Simulation summary

[PBEsol] MnSiN₂ (Cm), -1.5% uniaxial strain parallel to [001]: first-shell Si bond distance (max.) = 1.759 angstrom, ⟨ε⊥⟩ = 0.291 %
[PET-OMat-S (machine-learned potential)] Fe₅Ni (C2/m), +1.2% uniaxial strain parallel to [010]: strain energy = 0.404 meV per atom, axial stress under uniaxial loading (tensile positive) = 0.915 GPa